Calculated properties

orthorhombic Rh$_{2}$Ta (Cmmm, No. 65)
functional: OFR2
D(E) averaged from about 0.2 eV below to about 0.2 eV above E$_{F}$: 0.490 states/eV per atom

monoclinic Ag$_{2}$Al$_{2}$Mg (C2/m, No. 12), at a pressure of 3 GPa
functional: DFT-HSE06
D(E) averaged from about 0.2 eV below to about 0.2 eV above E$_{F}$: 0.193 states/eV per atom

cubic La$_{4}$O (Pm$\bar{3}$m, No. 221)
functional: DFT (LDA)
D(E) averaged from about 0.2 eV below to about 0.2 eV above E$_{F}$: 0.959 states/eV per atom

hexagonal NiSiZr (P$\bar{6}$2m, No. 189)
functional: WC
D(E) averaged from about 0.2 eV below to about 0.2 eV above E$_{F}$: 0.543 states/eV per atom

tetragonal NiSiZn$_{2}$ (I4/mmm, No. 139), in the NiCu$_{2}$Si lattice
functional: DFT-PBEsol
D(E) averaged from about 0.2 eV below to about 0.2 eV above E$_{F}$: 0.351 states/eV per atom
average Fermi velocity: 6.750 10⁵ m/s
highest spin magnetic moment among all atomic sites: 0.000 μB

monoclinic Mo$_{2}$V (C2/m, No. 12)
functional: r²SCAN+rVV10
D(E) averaged from about 0.2 eV below to about 0.2 eV above E$_{F}$: 0.533 states/eV per atom

half-Heusler MgPtSn
functional: DFT-r2SCAN
D(E) averaged from about 0.2 eV below to about 0.2 eV above E$_{F}$: 0.411 states/eV per atom
average Fermi velocity: 10.03 10⁵ m/s
orientationally averaged unscreened plasma frequency: 7.357 eV
orientationally averaged ρλ figure of merit: 9.488 10⁻¹⁶ Ω m²

hexagonal AsCePd (P6$_{3}$/mmc, No. 194)
functional: DFT-HSE06
D(E) averaged from about 0.2 eV below to about 0.2 eV above E$_{F}$: 0.276 states/eV per atom
spin polarisation near the Fermi level: 42.70 %
highest spin magnetic moment among all atomic sites: 1.001 μB